[DFT (r2SCAN)] Zr2CoNiGeSb(001) surface (space group I212121), spin polarisation off: work function φ = 3.52 eV
[DFT (PBEsol)] HfTi2Nb3(120) surface (space group Cmmm): work function φ = 3.63 eV
[DFT (r2SCAN)] Mn3Al5(116) surface (space group I4/mmm): work function φ = 4.44 eV
[DFT (PBEsol)] Os4GaSi3 (space group P4/mmm), (104) surface: work function φ = 5.13 eV
[DFT (r2SCAN)] half-Heusler ScAuSn(100) surface (space group F-43m): work function φ = 3.87 eV
[DFT (r2SCAN)] LaIrSb3(210) surface (space group Pbcm): work function φ = 4.09 eV
[DFT (r2SCAN)] Ti4N3(111) surface (space group P2/c): work function φ = 3.01 eV
[DFT (r2SCAN)] Sc8MoB12O3(01-18) surface (space group P-3m1): work function φ = 3.40 eV
[DFT (r2SCAN)] Cu9Zn7Ga2(10-10) surface (space group P-31m): work function φ = 4.72 eV
[r2SCAN+rVV10] AgTe4(01-15) surface (space group R-3m): work function φ = 4.98 eV
[DFT (r2SCAN)] Y4TaN5(001) surface (space group I4/m): work function φ = 1.97 eV
[DFT (r2SCAN)] MgPtGe(110) surface (space group Pnma): work function φ = 4.14 eV
[DFT (r2SCAN)] dimolybdenum boride(100) surface (space group I4/m): work function φ = 4.52 eV
[DFT (r2SCAN)] Cu9Au5(0001) surface (space group R-3m): work function φ = 4.48 eV
[DFT (r2SCAN)] Y4ZrRu2N (space group C2/c), (31-1) surface: work function φ = 3.04 eV
[DFT (r2SCAN)] Ti3Mo(112) surface (space group Immm): work function φ = 4.34 eV